Computed values

PET-OMAD-S (machine-learned potential) predicts that Ge2N2O in Cmc21 ((001)-plane biaxial strain: +3%) has an energy relative to the unstrained cell of 15.05 meV/atom and a mean in-plane stress, positive in tension of 6.074 GPa.